According to DFT-PBE, ordered Al0.25Ga0.75Sb (space group No. 215) has a volume of 30.0 Å³ per atom.

At the DFT-PBEsol level, a Ga2NP(100) slab (space group No. 31) (7.0 Å thick film) shows a theoretical smallest direct gap of 1.922 eV.

At the DFT-PBEsol level, Cd2Pt9Pd3Li2 (space group No. 42) shows a mean distance from Pd to its 12 nearest neighbours of 2.759 Å.

According to DFT (r2SCAN), Sn2Zn3MgO8 (space group No. 6) has a theoretical band gap of 1.90 eV.

Experiment gives HgTe (F-43m) an ionisation energy of 5.5 eV (photoelectric threshold). According to HSEsol, a zinc-blende mercuric telluride(110) slab (13.8 Å thick film) has an ionization potential of 5.30 eV.

At the DFT-PBE level, an ultrathin sheet of 3R-tungsten disulphide (space group No. 160) (2-layer) (remark: doubtful) shows an electron affinity of 3.66 eV.

According to DFT (r2SCAN), K2AgAs (space group Cmcm) (remark: doubtful: it includes the strain energy of another functional's geometry) has an energy of formation of -0.50 eV per atom.

According to DFT (r2SCAN), Nb2Ta4O15 (space group No. 8) has a density of 7.048 g/cm³, a mean distance to the nearest neighbour of 1.930 Å, a lattice constant a of 12.65 Å, a lattice constant b of 7.045 Å, a lattice constant c of 7.157 Å and a β of the conventional cell of 121.9 °.

According to RPBE+D3, a neutral Sn vacancy in SnGe (space group Pmma) (32-atom cell) has a density of states within about 0.4 eV of the Fermi level of 0.237 states/eV per atom.

At the DFT-PBEsol level, the Se_S^× defect in ordered PbS0.5Se0.5 (space group No. 47) (32-atom supercell under +0.75% (100) biaxial strain ({110} of the parent cubic lattice)) shows a mean outward shift of the defect site's first shell of neighbours of 0.049 Å and a largest shift of a host atom of 0.051 Å.

At the DFT-PBE level, the (001) surface of TaNb2C3 (space group Immm) (9.5 Å film) shows a mean distance to the nearest neighbour of 2.168 Å, a distance between the film's outermost nuclei of 7.904 Å and a shortest distance between two atoms of 2.095 Å.

As measured, TiO2 (phase not stated) has a formation enthalpy of -939.7 kJ/mol (298.15 K). According to DFT-PBE, columbite titania (remark: doubtful: it includes the strain energy of another functional's geometry) has an energy of formation of -3.01 eV per atom.